compound & symmetry & system & theory & remark & result \\
\hline
YAl3N4 & #8 & Ti_Y, alloy with ordered site occupancies & HSE06 hybrid DFT & this method missed its lab check on levels & ZPL (h⁺ capture at q = 0) 3.35 eV; lattice relaxation energy for hole capture by the 0 charge state 0.83 eV; mean phonon energy ħω for hole capture at q = 0 87 meV; HR factor S, lower limit (h⁺ capture, charge state 0) 9.6; classical barrier for nonradiative hole capture in charge state 0 1.90 eV; photoluminescence peak energy for radiative recombination of a valence-band hole with the defect in charge state 0 2.52 eV \\
corundum-type Ga2O3 & - & Bi_Ga & r²SCAN with HSE06 band edges & a charge may not be stable & zero-phonon transition energy for electron capture by the q = +2 defect 2.39 eV; lattice reorganization energy λ (e⁻ capture, initial q = +2) 1.20 eV; average vibrational quantum for electron capture by a centre of charge +2 75 meV; lower limit on the Huang–Rhys factor for electron capture by a center of charge +2 15.9; classical energy barrier to non-radiative electron capture by the defect in charge state +2 0.30 eV; FWHM at room temperature of the luminescence from electron capture by a centre of charge +2 0.75 eV \\